Calculated properties

BaMgOPo in P63mc, +2% (0001) biaxial strain by PET-MAD-S 1.6 (machine-learned potential) => softest optical mode frequency at q = 0 (negative if unstable) 40.21 cm-1
Ca2ZnO3 in Cc by DFT-PBEsol => softest optical mode frequency at q = 0 (negative if unstable) 74.37 cm-1, ε∞ (isotropic average) 3.697, polarization-averaged long-wavelength refractive index 1.923